TiCo2Ge [Pm-3m] | PET-OMat-S (machine-learned potential) | bulk modulus: 158 GPa
trigonal Hf1 O6 Sr1 Te1 [P312, trigonal] | DFT (r2SCAN) | bulk modulus: 99 GPa
tetragonal Br2 H1 In1 [I4/mcm, tetragonal] | SG4 (remark: doubtful: it relaxed to a cell whose proportions differ from the given one's by over 8%) | bulk modulus: 16 GPa
trigonal Cd5 S5 Te1 Zn1 [P3m1, trigonal] | DFT-PBEsol | bulk modulus: 58 GPa
WSn2O6 [P42/mnm] | PET-OMat-S (machine-learned potential) | bulk modulus: 186 GPa
trigonal Fr1 K1 Na1 Sb1 [P-3m1, trigonal], fixed FrRbNaSb cell | hybrid DFT (HSE06) | bulk modulus: 6 GPa
hexagonal ordered CaZnGe0.5Sn0.5 [P-6m2, hexagonal] | DFT (r2SCAN) | bulk modulus: 51 GPa
trigonal Co2 Cu7 [P-31m, trigonal] | MACE-MPA-0 (machine-learned potential) | bulk modulus: 139 GPa